At the HSE06 level, CaAuCuSi2 (space group I-4m2) shows a stiffness matrix element C33 of 192.2 GPa, a stiffness matrix element C44 of 59.49 GPa, a Poisson's ratio (Hill) of 0.286, an aggregate compressional wave velocity VP of 4.932 km/s, a S-wave velocity of the polycrystalline material of 2.699 km/s and a ΘD (elastic) of 344.5 K. According to PBEsol, Ir2PdZn4 (space group I4/mmm) has a stiffness matrix element C33 of 255.1 GPa, a stiffness matrix element C44 of 104.0 GPa, a Poisson's ratio (Hill) of 0.313, an aggregate compressional wave velocity VP of 4.775 km/s, a S-wave velocity of the polycrystalline material of 2.493 km/s and a ΘD (elastic) of 337.9 K. According to PBEsol, AlLaPt (space group P4/nmm) has a stiffness matrix element C33 of 83.25 GPa, a stiffness matrix element C44 of 21.48 GPa, a directionally averaged bare plasma frequency of 4.156 eV, a free-carrier plasma energy in the ab plane of 4.473 eV, a Drude plasma frequency for light polarized along c of 3.436 eV and a direction-averaged ρλ of 13.74 10⁻¹⁶ Ω m². At the GFN1-xTB (tight binding) level, SnSi11 (space group P-4m2) shows a stiffness matrix element C33 of 125.1 GPa, a stiffness matrix element C44 of 48.44 GPa, a Poisson's ratio (Hill) of 0.284, a Vickers hardness predicted by an empirical model of 6.214 GPa, an aggregate compressional wave velocity VP of 7.236 km/s and a S-wave velocity of the polycrystalline material of 3.972 km/s. According to PBEsol, HfNi2Si3 (space group P-4m2) has a stiffness matrix element C33 of 247.3 GPa, a stiffness matrix element C44 of 30.06 GPa, a Poisson's ratio (Hill) of 0.354, an aggregate compressional wave velocity VP of 5.547 km/s, a S-wave velocity of the polycrystalline material of 2.634 km/s and a ΘD (elastic) of 361.0 K. At the PBEsol level, Zr3Ti3Zn2Si (space group P-62m) shows a stiffness matrix element C33 of 140.6 GPa, a stiffness matrix element C44 of 57.02 GPa, a Poisson's ratio (Hill) of 0.346, an aggregate compressional wave velocity VP of 5.431 km/s, a S-wave velocity of the polycrystalline material of 2.633 km/s and a ΘD (elastic) of 338.6 K. At the GFN1-xTB (tight binding) level, NaAg4Br5 (space group I4/mmm) shows a stiffness matrix element C33 of 84.26 GPa, a stiffness matrix element C44 of 5.88 GPa, a Poisson's ratio (Hill) of 0.398, an aggregate compressional wave velocity VP of 3.293 km/s, a S-wave velocity of the polycrystalline material of 1.354 km/s and a ΘD (elastic) of 156.3 K. At the HSE06 level, CaCdSi (space group P6_3/mmc) shows a stiffness matrix element C33 of 52.26 GPa, a stiffness matrix element C44 of 34.27 GPa, a Poisson's ratio (Hill) of 0.212, an aggregate compressional wave velocity VP of 4.799 km/s, a S-wave velocity of the polycrystalline material of 2.901 km/s and a ΘD (elastic) of 332.2 K. According to PBEsol, HfV2C2N (space group P3m1) has a stiffness matrix element C33 of 516.0 GPa, a stiffness matrix element C44 of 203.8 GPa, a directionally averaged bare plasma frequency of 3.452 eV, a free-carrier plasma energy in the ab plane of 3.969 eV, a Drude plasma frequency for light polarized along c of 2.061 eV and a direction-averaged ρλ of 15.22 10⁻¹⁶ Ω m². At the HSE06 level, SrCu4P2 (space group R-3m) shows a stiffness matrix element C33 of 151.7 GPa, a stiffness matrix element C44 of 32.24 GPa, a Poisson's ratio (Hill) of 0.309, an aggregate compressional wave velocity VP of 4.853 km/s, a S-wave velocity of the polycrystalline material of 2.553 km/s and a ΘD (elastic) of 337.6 K. According to HSE06, HfCr2SiC4 (space group P3m1) has a stiffness matrix element C33 of 337.1 GPa, a stiffness matrix element C44 of 26.03 GPa, a Poisson's ratio (Hill) of 0.382, an aggregate compressional wave velocity VP of 6.457 km/s, a S-wave velocity of the polycrystalline material of 2.818 km/s and a ΘD (elastic) of 421.6 K. According to AM05, CsPbInCl6 (space group P312) has a stiffness matrix element C33 of 11.43 GPa, a stiffness matrix element C44 of 4.21 GPa, a Poisson's ratio (Hill) of 0.345, an aggregate compressional wave velocity VP of 2.270 km/s, a S-wave velocity of the polycrystalline material of 1.103 km/s and a ΘD (elastic) of 110.1 K. At the PBEsol level, RbLiGeF6 (space group P312) shows a stiffness matrix element C33 of 45.20 GPa, a stiffness matrix element C44 of 14.07 GPa, a Poisson's ratio (Hill) of 0.293, an aggregate compressional wave velocity VP of 3.725 km/s, a S-wave velocity of the polycrystalline material of 2.015 km/s and a ΘD (elastic) of 268.2 K. According to PBEsol, ordered Cu2Te0.5Se2.5 (space group I4/m) has a stiffness matrix element C33 of 161.4 GPa, a stiffness matrix element C44 of 23.63 GPa, a Poisson's ratio (Hill) of 0.329, an aggregate compressional wave velocity VP of 4.420 km/s, a S-wave velocity of the polycrystalline material of 2.233 km/s and a ΘD (elastic) of 284.6 K. At the PBEsol level, Sr4N2HCl (space group R-3m) shows a stiffness matrix element C33 of 74.89 GPa, a stiffness matrix element C44 of 27.78 GPa, a Poisson's ratio (Hill) of 0.230, an aggregate compressional wave velocity VP of 4.665 km/s, a S-wave velocity of the polycrystalline material of 2.761 km/s and a ΘD (elastic) of 331.4 K. At the HSE06 level, Co3TlAl2 (space group P4/mmm) shows a stiffness matrix element C33 of 264.8 GPa, a stiffness matrix element C44 of 82.32 GPa, a Poisson's ratio (Hill) of 0.266, an aggregate compressional wave velocity VP of 5.546 km/s, a S-wave velocity of the polycrystalline material of 3.134 km/s and a ΘD (elastic) of 445.4 K. According to PBEsol, MgTlSb (space group P4/nmm) has a stiffness matrix element C33 of 49.38 GPa, a stiffness matrix element C44 of 4.83 GPa, a Poisson's ratio (Hill) of 0.339, an aggregate compressional wave velocity VP of 2.700 km/s, a S-wave velocity of the polycrystalline material of 1.333 km/s and a ΘD (elastic) of 146.5 K. At the PBEsol level, VZn3Ga3 (space group R-3m) shows a stiffness matrix element C33 of 187.6 GPa, a stiffness matrix element C44 of 50.58 GPa, a Poisson's ratio (Hill) of 0.250, an aggregate compressional wave velocity VP of 5.191 km/s, a S-wave velocity of the polycrystalline material of 2.997 km/s and a ΘD (elastic) of 398.6 K. According to PBEsol, LuZr2NbO8 (space group I-4) has a stiffness matrix element C33 of 302.2 GPa, a stiffness matrix element C44 of 28.77 GPa, a Poisson's ratio (Hill) of 0.397, an aggregate compressional wave velocity VP of 5.634 km/s, a S-wave velocity of the polycrystalline material of 2.327 km/s and a ΘD (elastic) of 349.0 K. At the LDA level, CsTiO6Br (space group P312) shows a stiffness matrix element C33 of 71.18 GPa, a stiffness matrix element C44 of 18.17 GPa, a Poisson's ratio (Hill) of 0.329, an aggregate compressional wave velocity VP of 4.825 km/s, a S-wave velocity of the polycrystalline material of 2.435 km/s and a ΘD (elastic) of 323.4 K. At the HSE06 level, CaScCu2Si2 (space group P-3m1) shows a stiffness matrix element C33 of 92.85 GPa, a stiffness matrix element C44 of 41.63 GPa, a Poisson's ratio (Hill) of 0.233, an aggregate compressional wave velocity VP of 5.958 km/s, a S-wave velocity of the polycrystalline material of 3.514 km/s and a ΘD (elastic) of 443.6 K. According to PBEsol, Pt2AgZn (space group P4/mmm) has a stiffness matrix element C33 of 224.1 GPa, a stiffness matrix element C44 of 81.84 GPa, a directionally averaged bare plasma frequency of 7.296 eV, a free-carrier plasma energy in the ab plane of 7.493 eV, a Drude plasma frequency for light polarized along c of 6.887 eV and a direction-averaged ρλ of 9.162 10⁻¹⁶ Ω m². At the PBEsol level, Sr2IrAuC (space group P4/mmm) shows a stiffness matrix element C33 of 382.3 GPa, a stiffness matrix element C44 of 17.26 GPa, a directionally averaged bare plasma frequency of 4.478 eV, a free-carrier plasma energy in the ab plane of 2.446 eV, a Drude plasma frequency for light polarized along c of 6.942 eV and a direction-averaged ρλ of 18.10 10⁻¹⁶ Ω m². At the HSE06 level, Sc2As (space group P4/nmm) shows a stiffness matrix element C33 of 223.3 GPa, a stiffness matrix element C44 of 60.85 GPa, a Poisson's ratio (Hill) of 0.216, an aggregate compressional wave velocity VP of 6.174 km/s, a S-wave velocity of the polycrystalline material of 3.715 km/s and a ΘD (elastic) of 452.3 K.